Computed values

1. PbSe6Br2 in C2/m: DFT-HSE06 calculated least direct gap 2.26 eV